crystal, symmetry, case, functional, result, observed
FeNiB2, "Imma, #74", under biaxial strain of +4.5% in the (001) plane, DFT (PBEsol), volume 8 Å³ per atom, -
GeZrO3, "Pm-3m, #221", fixed SnZrO3 cell, DFT (PBEsol), shear modulus (Hill average) 66.17 GPa; Young's modulus (Hill average) 173.1 GPa; elastic constant C11 299.8 GPa; elastic constant C12 75.48 GPa; elastic constant C44 45.80 GPa, -
Ba2FeNbO6, "P4/mmm, #123", under biaxial strain of -0.8% in the (110) plane, CHGNet 0.3.0 (machine-learned potential), "energy relative to the unstrained cell 1.136 meV/atom; mean in-plane stress, positive in tension -1.601 GPa", -
Li2YInO4, I-4m2, -, DFT (PBE), lowest optical phonon at the zone centre (negative if imaginary) 48.21 cm⁻¹, -
HfZrO4, "P-4m2, #115", under biaxial strain of -3% in the (001) plane, DFT (PBE), volume 11 Å³ per atom, -
VSnS2Se2, "P3m1, #156", under biaxial strain of -1.6% in the (0001) plane, rev-vdW-DF2, net magnetic moment 0.2 μB per atom, -
PdSeS, Pca21, +1.6% biaxial strain in the (001) plane, rev-vdW-DF2, volume 20 Å³ per atom, -
BiSbTe3, -, "sheet, +1.6% biaxial strain in its plane", PBEsol+D3(BJ), electron affinity 4.4 eV, -
stannite-type Cu2ZnGeS4, -, -, PET-MAD-S 1.6 (machine-learned potential), shear modulus (Hill average) 32.62 GPa; Young's modulus (Hill average) 85.63 GPa; elastic constant C11 100.8 GPa; elastic constant C12 64.80 GPa; elastic constant C13 62.50 GPa; elastic constant C33 104.2 GPa, -
PbBi2Te4, -, sheet, DFT (PBEsol), computed smallest direct gap 1.205 eV, -
CoNiAl3, "R3m, #160", under biaxial strain of -3% in the (0001) plane, DFT (PBEsol), "density of states within about 0.2 eV of the Fermi level 0.869 states/eV per atom; spin polarisation near the Fermi level -43.39 %; largest spin moment on one atom 1.142 μB; energy relative to the unstrained cell 13.01 meV/atom; mean in-plane stress, positive in tension -5.850 GPa", -
NbW3O8, "Cmmm, #65", -, vdW-DF-cx, density of states within about 0.4 eV of the Fermi level 0.323 states/eV per atom, -
YPaO4, "I4_1/amd, #141", -, DFT (PBEsol), volume 13 Å³ per atom, -
Ni4SiGe3, "Pm, #6", under 3 GPa, DFT (PBE), volume 13 Å³ per atom, -
PdHfO3, "R-3, #148", -, PET-OMat-S (machine-learned potential), lowest optical phonon at the zone centre (negative if imaginary) 101.6 cm⁻¹, -
Sc2InGaO6, "R3, #146", -3% axial strain in the [0001] direction, SevenNet-0 (machine-learned potential), "energy relative to the unstrained cell 5.598 meV/atom; uniaxial stress, positive in tension -4.983 GPa", -
Mg4TeSe3, "R3m, #160", -, MACE-MPA-0 (machine-learned potential), elastic constant C44 13.95 GPa; Poisson's ratio (Hill average) 0.339; longitudinal speed of sound in a polycrystal 4.542 km/s; transverse speed of sound in a polycrystal 2.241 km/s; elastic Debye temperature 244.4 K, -
LiZnNbO4, P4122, "+1.6% uniaxial strain along [001], other dimensions held", vdW-DF-cx, computed smallest direct gap 2.974 eV, -
Co3Cu4Pt, "P3m1, #156", -, revPBE, density of states within about 0.2 eV of the Fermi level 0.603 states/eV per atom; spin polarisation near the Fermi level -46.32 %; largest spin moment on one atom 1.641 μB, -
2H-WSe2, -, "+4.5% biaxial strain in (0001), no Poisson relaxation", rSCAN, computed band gap 0.7 eV, "unstrained WSe2 (2H, P63/mmc): band gap 1.2 eV (bulk, indirect)"
Sb2Te3, Pnma, -, PET-OMAD-S+D3(BJ) (machine-learned potential), formation energy -0.1 eV per atom, "Sb2Te3 (trigonal, R-3m): formation enthalpy -57 kJ/mol"
SnWS2Se2, "P3m1, #156", -, PBE+D3(BJ), formation energy -0.3 eV per atom, -
SnGeTe2, "R-3m, #166", under biaxial strain of -2% in the (11-20) plane, MACE-MPA-0 (machine-learned potential), "energy relative to the unstrained cell 6.417 meV/atom; mean in-plane stress, positive in tension -1.768 GPa", -
Hf3Si3As8, C2, -, r2SCAN meta-GGA, mean distance from the As site to its first shell of neighbours 2.445 Å, -